Calculated properties

DFT (r2SCAN) gives RhSbTe (space group P2_13, no. 198) (at T = 300 K) a κL of 16 W/m·K, a κ_lat without phonon-isotope scattering of 17 W/m·K, a lattice thermal conductivity of a polycrystal with 100 nm grains of 8.9 W/m·K, a thermal diffusivity due to phonons of 9.3 mm²/s, a volumetric specific heat at constant volume of 1.76 MJ/(m³ K) and an anharmonic phonon line width in % of frequency (heat-capacity-weighted average) of 0.24.